Simulation summary

We ran r2SCAN+D4 on Ga4TeSe3 (P3m1) and found that its theoretical band gap is 0.91 eV.
We ran PBE on K2PbSiTe4 (C2/m) and found that its theoretical band gap is 0.00 eV.
When a slab cut parallel to the (0001) plane of MgTiO3 (about 9 Å thick, with Ge for the outermost Mg) is calculated with HSE03, the theoretical band gap is 3.32 eV.
Measurements on Si0.5Ge0.5 (alloy, amorphous) find an optical gap of 1.45 eV (film, hydrogenated a-Si,Ge:H, about 50 at.% Ge, glow discharge, Tauc plot). When zincblende Si0.5Ge0.5(110) surface (9.8 Å film, hydrogen-capped) is calculated with PBEsol, the theoretical band gap is 0.98 eV.
In experiments on Sb2S3 (Pnma), the band gap is 1.78 eV (298 K, direct). We ran HSE06@PBE on Sb2S3 (R-3m) and found that its theoretical band gap is 0.56 eV.
We ran LDA on the (11-20) surface of In3P2As (P3m1) (6.3 Å film) and found that its theoretical band gap is 0.46 eV.
We ran PBEsol on Cs5RbCl6(10-10) surface (P-3m1) (4.2 Å film) and found that its theoretical band gap is 3.67 eV.
As measured, bulk Fe (phase not stated) has a band gap of 0 eV (a metal, no gap). When Fe(111) surface (Fm-3m) (21.6 Å film) is calculated with LDA (remark: doubtful), the theoretical band gap is 0.00 eV.